{"compound": "Fe2NiAu", "space_group": "P4/mmm", "method": "r²SCAN", "minimum Fe–Fe interatomic distance [angstrom]": 2.60, "closest Ni–Au contact distance [angstrom]": 2.60}
{"compound": "Li4MnW3O12", "space_group": "P2", "method": "r²SCAN+U", "effective mass of electrons [m₀]": 2.50}
{"compound": "Cu2MnSn3S8", "space_group": "R-3m, rhombohedral", "method": "HSE", "computed minimum direct band gap [eV]": 0.85}
{"compound": "La4Bi2PTe", "space_group": "P2/m, monoclinic", "method": "r²SCAN+rVV10", "DOS at the Fermi level (SOC included) [per eV per atom]": 0.32}
{"compound": "PtAu2Zn2", "space_group": "Cmmm, orthorhombic", "method": "r²SCAN", "ε1 at 633 nm": -9.9, "absorptive part ε2 of the complex permittivity for 633 nm light": 13}
{"compound": "Ag2FeGaO4", "space_group": "P-3m1, trigonal", "method": "r²SCAN+U", "electron effective mass in the ab plane [m₀]": 0.66, "electron effective mass along the c axis [m₀]": 0.28}
{"compound": "Hf8C2N3", "space_group": "C2/m, monoclinic", "method": "r²SCAN", "computed bandgap energy [eV]": 0.00}
{"compound": "C20H16O2", "space_group": "P-1, triclinic", "method": "r²SCAN+rVV10 shifted to the HSE06 gap", "refractive index extrapolated to infinite wavelength": 1.90, "ion-clamped dielectric constant": 3.60, "refractive index at a wavelength of 589 nm": 2.01, "long-wavelength Δn": 0.384, "589 nm birefringence": 0.519, "Abbe number (νd)": 8.0}
{"compound": "AlPNCl5", "space_group": "P-1, triclinic", "method": "r²SCAN+rVV10", "atomic volume [Å3/atom]": 25.8}
{"compound": "Ba2ZnSe2F2", "space_group": "P-4m2, tetragonal", "method": "r²SCAN", "atomic volume [Å3/atom]": 23.4}
{"compound": "Cu2PS5", "space_group": "P1, triclinic", "method": "r²SCAN+rVV10", "VB1–VB2 splitting in the spin channel of the VBM [eV]": 0.13}
{"compound": "CoFeN2", "space_group": "R3m", "method": "r²SCAN", "B0 [GPa]": 135}
{"compound": "Rb2Cu2Mo3O12", "space_group": "C2/c, monoclinic", "method": "r²SCAN+U", "2p orbital population per O atom (occupied states)": 4.8, "band center ε_2p − E_VBM of occupied O states [eV]": -2.20}
{"compound": "Al8O5(BO4)(BO3)3", "space_group": "C2/m", "method": "r²SCAN", "hydrostatic pressure coefficient of the energy gap [meV/GPa]": 25.0, "computed change in band gap per unit volumetric strain [eV]": -3.86, "computed dE_g^dir/d ln V [eV]": -3.64, "modulus of hydrostatic compression [GPa]": 155}
{"compound": "ordered SnSe0.5S0.5", "space_group": "P21/m, monoclinic", "method": "r²SCAN+rVV10", "elastic modulus c11 [GPa]": 35.5, "elastic modulus c12 [GPa]": 32.2, "elastic modulus c13 [GPa]": 18.4, "elastic modulus c22 [GPa]": 80.2, "elastic modulus c23 [GPa]": 15.1, "elastic modulus c33 [GPa]": 54.8}
{"compound": "Tm3Rh3Ga8", "space_group": "Immm, orthorhombic", "method": "r²SCAN", "⟨q_Bader⟩(Tm) [e]": 1.62, "⟨q_Bader⟩(Rh) [e]": -0.99, "⟨q_Bader⟩(Ga) [e]": -0.24}